First-principles data

Within GGA-PBEsol, Li4MnTe4 (space group I-42m) is found to have a magnetic moment per atom of 0.33 μ_B/atom.
Pu2Ir (space group P-62m, hexagonal) was studied in GGA-PBEsol, where its magnetic moment per atom equals 3.71 μ_B/atom.
Within mTASK, Mn3Co5Pd2 (space group P3m1, trigonal) is found to have a magnetic moment per atom of 2.22 μ_B/atom.
NaLi2MoO4 (space group P-421m, tetragonal) was studied in r²SCAN, where its magnetic moment per atom equals 0.11 μ_B/atom.
Mn3FeGe2F12 (space group C2, monoclinic) was studied in rev-vdW-DF2+U, where its magnetic moment per atom equals 1.06 μ_B/atom.
LaFeIrSn2 (space group I-4m2) was studied in vdW-DF-cx (remark: not the ground state), where its magnetic moment per atom equals 0.46 μ_B/atom.
Within r²SCAN, CaNiO2 (space group P4/mmm, tetragonal) (at 4 GPa) (remark: doubtful) is found to have a magnetic moment per atom of 0.11 μ_B/atom.
Mn2TiS4 (space group Cm, monoclinic) (under biaxial strain of +1.6% in the (001) plane) was studied in WC, where its magnetic moment per atom equals 1.30 μ_B/atom.
CrMoO3 (space group R-3c, rhombohedral) was studied in LDA+U, where its magnetic moment per atom equals 1.20 μ_B/atom.
Within HSE, sodium manganese dioxide (space group P2/c, monoclinic) is found to have a magnetic moment per atom of 0.00 μ_B/atom.
Within GGA-PBEsol, CoNi3Pd4 (space group R3m, rhombohedral) is found to have a magnetic moment per atom of 0.65 μ_B/atom.
WRuCoAl9 (space group R3, rhombohedral) was studied in SOGGA, where its magnetic moment per atom equals 0.10 μ_B/atom.
TlCdCrBr6 (space group P312) was studied in rMS-RPBEl, where its magnetic moment per atom equals 0.33 μ_B/atom.
Co5Ni3 (space group Cmmm) (+1.5% uniaxial strain along [100]) was studied in SCAN+rVV10 (remark: doubtful: the run may have ended in a false, metastable or unconverged electronic or spin state), where its magnetic moment per atom equals 1.40 μ_B/atom.
CrCo3Sb4 (space group P-3m1, trigonal) (↑↑↓ spin order) was studied in r²SCAN, where its magnetic moment per atom equals 0.16 μ_B/atom.
Mn2S3 (space group R-3c) (at 3 GPa) was studied in HSE, where its magnetic moment per atom equals 0.00 μ_B/atom.